Simulation summary

| formula | symmetry | functional | magnetic moment [μ_B/atom] |
|---|---|---|---|
| L10 NiMn | P4/mmm | DFT-PBEsol | 2.16 |